{"formula": "Sn3Ge2C3", "sg": "R3m", "xc": "r²SCAN", "energy of mixing from Sn3Ge5 and Sn3C5 in the P-43m structure [meV/atom]": 31.28}
{"formula": "Sn3GeC4", "sg": "P-43m", "xc": "GGA-PBEsol", "energy of mixing from Sn3Ge5 and Sn3C5 in the P-43m structure [meV/atom]": -227.0}
{"formula": "C1 Ge4 Sn3", "sg": "R3m", "xc": "MACE-MPA-0 (machine-learned potential)", "energy of mixing from Sn3Ge5 and Sn3C5 in the P-43m structure [meV/atom]": 47.37}